harmonic transition-state theory on rev-vdW-DF2 predicts that dissociation of adsorbed CH2OH into HCHO* and H* on Si-terminated NiSi2(111) (remark: this method missed its lab check on barriers) has a log10 of the forward rate constant in s⁻¹ (200 °C) of 3.6, a log10 of the forward rate constant in s⁻¹ (300 °C) of 5.0, a log10 of the forward rate constant in s⁻¹ (400 °C) of 6.0 and a log10 of the backward rate constant in s⁻¹ (300 °C, per site at unit coverages) of 2.9.
harmonic transition-state theory on rev-vdW-DF2 gives the dissociation of adsorbed CH3CH(CH3)O into adsorbed CH3C(CH3)O and H on Ir(111) (remark: this method missed its lab check on barriers) a log10 of the forward rate constant in s⁻¹ (200 °C) of 12.0, a log10 of the forward rate constant in s⁻¹ (300 °C) of 12.2, a log10 of the forward rate constant in s⁻¹ (400 °C) of 12.4 and a log10 of the backward rate constant in s⁻¹ (300 °C, per site at unit coverages) of 9.3.
harmonic transition-state theory on optB88-vdW//rev-vdW-DF2 gives surface decomposition of SiClI3* to SiI3* + Cl* on the Si termination of tetragonal-phase WSi2(112) (remark: the same calculation in rev-vdW-DF2 missed its lab check on barriers; an adsorbate has partly split) a log10 of the forward rate constant in s⁻¹ (200 °C) of 8.9, a log10 of the forward rate constant in s⁻¹ (300 °C) of 9.5 and a log10 of the forward rate constant in s⁻¹ (400 °C) of 10.0.
harmonic transition-state theory on rev-vdW-DF2 gives the reaction Ru(EtCp)(dmpd)* → Ru(CH3C(CH)CHC(CH2)CH3)(EtCp)* + H* on Ru(0001) precovered with 0.6 (EtCp) per nm² (1.59 nm² cell, dmpd: 2,4-dimethylpentadienyl) (remark: this method missed its lab check on clean surfaces' barriers; may be too fast, as any rise to the separated fragments isn't counted) a log10 of the forward rate constant in s⁻¹ (200 °C) of 10.9, a log10 of the forward rate constant in s⁻¹ (300 °C) of 11.3 and a log10 of the forward rate constant in s⁻¹ (400 °C) of 11.5.
harmonic transition-state theory on rev-vdW-DF2 predicts that the reaction (Cp)* → cyclo[CCHCHCHCH]* + H* on Al-terminated θ-CuAl2(001) (remark: this method missed its lab check on barriers; a much lower path may exist) has a log10 of the forward rate constant in s⁻¹ (200 °C) of -0.6, a log10 of the forward rate constant in s⁻¹ (300 °C) of 1.6, a log10 of the forward rate constant in s⁻¹ (400 °C) of 3.1 and a log10 of the backward rate constant in s⁻¹ (300 °C, per site at unit coverages) of 1.2.
harmonic transition-state theory on rev-vdW-DF2 predicts that the SiF3I* ⟶ SiF3* + I* dissociation on the mixed Ru/Si-terminated (110) facet of RuSi (CsCl type) (remark: this method missed its lab check on barriers) has a log10 of the forward rate constant in s⁻¹ (200 °C) of 9.7, a log10 of the forward rate constant in s⁻¹ (300 °C) of 10.1, a log10 of the forward rate constant in s⁻¹ (400 °C) of 10.5, a log10 of the backward rate constant in s⁻¹ (300 °C, per site at unit coverages) of -3.0 and a log10 of the reaction probability per collision from the gas (300 °C) of -1.9.
harmonic transition-state theory on optB88-vdW//rev-vdW-DF2 gives the elementary step *Al(N(CH3)2) + *H → *Al + *HN(CH3)2 on the Al/Co termination of CoAl(110) (remark: the same calculation in rev-vdW-DF2 missed its lab check on barriers; the saddle is only one stage's, and another may be higher; DFT didn't follow the whole path) a log10 of the forward rate constant in s⁻¹ (200 °C, per site at unit coverages) of -5.2, a log10 of the forward rate constant in s⁻¹ (300 °C, per site at unit coverages) of -2.1, a log10 of the forward rate constant in s⁻¹ (400 °C, per site at unit coverages) of 0.1 and a log10 of the backward rate constant in s⁻¹ (300 °C, per site at unit coverages) of 9.5.
harmonic transition-state theory on RPBE//rev-vdW-DF2 gives the Langmuir–Hinshelwood step HI* + O* → OH* + I* on Ni/Si-terminated NiSi(111) a log10 of the forward rate constant in s⁻¹ (200 °C, per site at unit coverages) of 10.4, a log10 of the forward rate constant in s⁻¹ (300 °C, per site at unit coverages) of 10.6, a log10 of the forward rate constant in s⁻¹ (400 °C, per site at unit coverages) of 10.8 and a log10 of the backward rate constant in s⁻¹ (300 °C, per site at unit coverages) of -2.0.
harmonic transition-state theory on RPBE//rev-vdW-DF2 predicts that the reaction TiCl4* + Si* → TiCl3* + SiCl* on Si-terminated C54-TiSi2(111) precovered with 8.8 Si per nm² (1.36 nm² cell) (remark: the barrier may be too low, as DFT didn't follow the whole path; DFT didn't follow the whole path; may be too fast, as any rise to the separated fragments isn't counted) has a log10 of the forward rate constant in s⁻¹ (200 °C, per site at unit coverages) of 7.5, a log10 of the forward rate constant in s⁻¹ (300 °C, per site at unit coverages) of 8.3 and a log10 of the forward rate constant in s⁻¹ (400 °C, per site at unit coverages) of 8.9.
harmonic transition-state theory on r2SCAN+rVV10//rev-vdW-DF2 predicts that CHCHC* dissociation into CHC* and CH* on O-precovered Rh(111) (7.9 O/nm²) (1.01 nm² cell) (remark: the same calculation in rev-vdW-DF2 missed its lab check on clean surfaces' barriers; the layer rearranges into a higher form than its reference, and a lower one may exist; the search may have missed a lower arrangement of the layer; the slab's lower magnetic state isn't used) has a log10 of the forward rate constant in s⁻¹ (200 °C) of -2.1, a log10 of the forward rate constant in s⁻¹ (300 °C) of 0.6, a log10 of the forward rate constant in s⁻¹ (400 °C) of 2.5 and a log10 of the backward rate constant in s⁻¹ (300 °C, per site at unit coverages) of 2.7.
harmonic transition-state theory on RPBE//rev-vdW-DF2 predicts that the dissociation of adsorbed CH2CHCCH into adsorbed CHCHCCH and H on Mo(110) has a log10 of the forward rate constant in s⁻¹ (200 °C) of 8.7, a log10 of the forward rate constant in s⁻¹ (300 °C) of 9.5, a log10 of the forward rate constant in s⁻¹ (400 °C) of 10.1, a log10 of the backward rate constant in s⁻¹ (300 °C, per site at unit coverages) of 6.0 and a log10 of the reaction probability per collision from the gas (300 °C) of 0.0.
harmonic transition-state theory on RPBE//rev-vdW-DF2 gives the reaction SiClF* → SiCl* + F* on Si-terminated Mo3Si(110) a log10 of the forward rate constant in s⁻¹ (200 °C) of 6.9, a log10 of the forward rate constant in s⁻¹ (300 °C) of 7.9, a log10 of the forward rate constant in s⁻¹ (400 °C) of 8.7 and a log10 of the backward rate constant in s⁻¹ (300 °C, per site at unit coverages) of 6.9.
harmonic transition-state theory on r2SCAN+rVV10//rev-vdW-DF2 gives the reaction Mo(HCl)NCl4* → MoNCl4* + HCl* on Mo/N-terminated β-Mo2N(001) (remark: the same calculation in rev-vdW-DF2 missed its lab check on barriers; only an estimate, as no saddle converged) a log10 of the forward rate constant in s⁻¹ (200 °C) of 9.6, a log10 of the forward rate constant in s⁻¹ (300 °C) of 10.2, a log10 of the forward rate constant in s⁻¹ (400 °C) of 10.7 and a log10 of the backward rate constant in s⁻¹ (300 °C, per site at unit coverages) of 6.7.
harmonic transition-state theory on rev-vdW-DF2 predicts that scission of surface-bound AlH(CH3)2I into surface-bound AlH(CH3)I and CH3 on the Al/Sc termination of Al3Sc(111) (remark: this method missed its lab check on barriers; only an estimate, as no saddle converged; further bonds break past the saddle) has a log10 of the forward rate constant in s⁻¹ (200 °C) of 3.5, a log10 of the forward rate constant in s⁻¹ (300 °C) of 5.2, a log10 of the forward rate constant in s⁻¹ (400 °C) of 6.4 and a log10 of the backward rate constant in s⁻¹ (300 °C, per site at unit coverages) of 4.8.
harmonic transition-state theory on r2SCAN+rVV10//rev-vdW-DF2 predicts that the reaction Hf(N(CH3)2)(NH)* → Hf(N(CH3)2)* + NH* on Hf/N-terminated HfN(100) (remark: the same calculation in rev-vdW-DF2 missed its lab check on barriers; the program warned about an electronic state) has a log10 of the forward rate constant in s⁻¹ (200 °C) of -13.6, a log10 of the forward rate constant in s⁻¹ (300 °C) of -9.0, a log10 of the forward rate constant in s⁻¹ (400 °C) of -5.7 and a log10 of the backward rate constant in s⁻¹ (300 °C, per site at unit coverages) of 10.2.
harmonic transition-state theory on RPBE//rev-vdW-DF2 predicts that Al(CH3CH(CH2)CH3)2 + TiBr4 → Al(CH3CH(CH2)CH3)2Br + TiBr3 (all species adsorbed, γ-TiAl(110), Al termination) (remark: may include the slab's own magnetism; the program warned about an electronic state; close to its periodic image, so may depend on the cell's size; a lower minimum lies just before the saddle) has a log10 of the forward rate constant in s⁻¹ (200 °C, per site at unit coverages) of 8.8, a log10 of the forward rate constant in s⁻¹ (300 °C, per site at unit coverages) of 9.5 and a log10 of the forward rate constant in s⁻¹ (400 °C, per site at unit coverages) of 10.0.
harmonic transition-state theory on r2SCAN+rVV10//rev-vdW-DF2 predicts that the reaction CH3N(C)CH2CNC* → CH3N(C)CH2C* + CN* on Ni(111) (remark: the same calculation in rev-vdW-DF2 missed its lab check on barriers) has a log10 of the forward rate constant in s⁻¹ (200 °C) of 8.8, a log10 of the forward rate constant in s⁻¹ (300 °C) of 9.6, a log10 of the forward rate constant in s⁻¹ (400 °C) of 10.2 and a log10 of the backward rate constant in s⁻¹ (300 °C, per site at unit coverages) of 4.3.
harmonic transition-state theory on RPBE//rev-vdW-DF2 predicts that the elementary step HI* + O* → OH* + I* on CoSi2(111) with Si termination has a log10 of the forward rate constant in s⁻¹ (200 °C, per site at unit coverages) of 12.8, a log10 of the forward rate constant in s⁻¹ (300 °C, per site at unit coverages) of 12.8, a log10 of the forward rate constant in s⁻¹ (400 °C, per site at unit coverages) of 12.9 and a log10 of the backward rate constant in s⁻¹ (300 °C, per site at unit coverages) of -0.2.
harmonic transition-state theory on rev-vdW-DF2 predicts that the surface dissociation step Si3H8* + * → SiH3SiH2SiH2* + H* on Co/Si-terminated CoSi(100) (remark: this method missed its lab check on barriers; an adsorbate has partly split; it probably has a faster way to split; no saddle was found on the path) has a log10 of the forward rate constant in s⁻¹ (200 °C) of 11.5, a log10 of the forward rate constant in s⁻¹ (300 °C) of 11.9, a log10 of the forward rate constant in s⁻¹ (400 °C) of 12.3 and a log10 of the backward rate constant in s⁻¹ (300 °C, per site at unit coverages) of 9.4.
harmonic transition-state theory on rev-vdW-DF2 gives the reaction CHCCH* → CHC* + CH* on Cu(111) (remark: this method missed its lab check on barriers) a log10 of the forward rate constant in s⁻¹ (200 °C) of -5.2, a log10 of the forward rate constant in s⁻¹ (300 °C) of -2.0, a log10 of the forward rate constant in s⁻¹ (400 °C) of 0.3 and a log10 of the backward rate constant in s⁻¹ (300 °C, per site at unit coverages) of 6.9.
harmonic transition-state theory on rev-vdW-DF2 predicts that the reaction CH3C(CH)N* → CH3C(C)N* + H* on Al/Ni-terminated NiAl(110) (remark: this method missed its lab check on barriers) has a log10 of the forward rate constant in s⁻¹ (200 °C) of 3.7, a log10 of the forward rate constant in s⁻¹ (300 °C) of 5.3, a log10 of the forward rate constant in s⁻¹ (400 °C) of 6.5 and a log10 of the backward rate constant in s⁻¹ (300 °C, per site at unit coverages) of 8.4.
harmonic transition-state theory on rev-vdW-DF2 predicts that the reaction CH3CH* → CH3C* + H* on Si-terminated tetragonal MoSi2(112) (remark: this method missed its lab check on barriers) has a log10 of the forward rate constant in s⁻¹ (200 °C) of 6.4, a log10 of the forward rate constant in s⁻¹ (300 °C) of 7.6, a log10 of the forward rate constant in s⁻¹ (400 °C) of 8.4 and a log10 of the backward rate constant in s⁻¹ (300 °C, per site at unit coverages) of 4.2.
harmonic transition-state theory on optB88-vdW//rev-vdW-DF2 predicts that the surface reaction RuCl2(CO)3_ads + H_ads → RuCl(CO)3_ads + HCl_ads on Al-terminated RuAl(100) (remark: the same calculation in rev-vdW-DF2 missed its lab check on barriers; only an estimate, as no saddle converged) has a log10 of the forward rate constant in s⁻¹ (200 °C, per site at unit coverages) of -7.0, a log10 of the forward rate constant in s⁻¹ (300 °C, per site at unit coverages) of -3.6, a log10 of the forward rate constant in s⁻¹ (400 °C, per site at unit coverages) of -1.1 and a log10 of the backward rate constant in s⁻¹ (300 °C, per site at unit coverages) of 7.3.
harmonic transition-state theory on optB88-vdW//rev-vdW-DF2 gives the reaction Rh(Me-amd)(CO)* → Rh(CO)* + Me-amd* on Al/Rh-terminated RhAl(110) (Me-amd: N,N'-dimethylacetamidinate) (remark: the same calculation in rev-vdW-DF2 missed its lab check on barriers) a log10 of the forward rate constant in s⁻¹ (200 °C) of 11.2, a log10 of the forward rate constant in s⁻¹ (300 °C) of 11.6, a log10 of the forward rate constant in s⁻¹ (400 °C) of 11.9 and a log10 of the backward rate constant in s⁻¹ (300 °C, per site at unit coverages) of 12.8.
harmonic transition-state theory on RPBE//rev-vdW-DF2 predicts that Ir(CH2CHCH2)2(CH2CHCH)* → Ir(CH2CHCH2)2* + CH2CHCH* on Si-terminated IrSi(011) (lattice parameters b < a < c) has a log10 of the forward rate constant in s⁻¹ (200 °C) of 0.5, a log10 of the forward rate constant in s⁻¹ (300 °C) of 2.4, a log10 of the forward rate constant in s⁻¹ (400 °C) of 3.7 and a log10 of the backward rate constant in s⁻¹ (300 °C, per site at unit coverages) of -2.3.
harmonic transition-state theory on optB88-vdW//rev-vdW-DF2 gives the step c-[CH(CH3)CH2CH2CH2CH2](ad) → c-[C(CH3)CH2CH2CH2CH2](ad) + H(ad) on the Si-terminated (011) facet of PtSi (b < a < c) (remark: the same calculation in rev-vdW-DF2 missed its lab check on barriers; further bonds break past the saddle) a log10 of the forward rate constant in s⁻¹ (200 °C) of 2.8, a log10 of the forward rate constant in s⁻¹ (300 °C) of 4.4, a log10 of the forward rate constant in s⁻¹ (400 °C) of 5.6, a log10 of the backward rate constant in s⁻¹ (300 °C, per site at unit coverages) of -3.1 and a log10 of the reaction probability per collision from the gas (300 °C) of -6.6.
harmonic transition-state theory on optB88-vdW//rev-vdW-DF2 gives the dissociation of adsorbed CH3C(O)NCH into adsorbed CH3C(O)NC and H on Co(0001) (remark: the same calculation in rev-vdW-DF2 missed its lab check on barriers) a log10 of the forward rate constant in s⁻¹ (200 °C) of 10.0, a log10 of the forward rate constant in s⁻¹ (300 °C) of 10.6, a log10 of the forward rate constant in s⁻¹ (400 °C) of 11.1 and a log10 of the backward rate constant in s⁻¹ (300 °C, per site at unit coverages) of 6.7.
harmonic transition-state theory on rev-vdW-DF2 gives the reaction WO(Cp)* → WO* + (Cp)* on W(110) (remark: this method missed its lab check on barriers) a log10 of the forward rate constant in s⁻¹ (200 °C) of 3.7, a log10 of the forward rate constant in s⁻¹ (300 °C) of 5.2, a log10 of the forward rate constant in s⁻¹ (400 °C) of 6.2 and a log10 of the backward rate constant in s⁻¹ (300 °C, per site at unit coverages) of 8.3.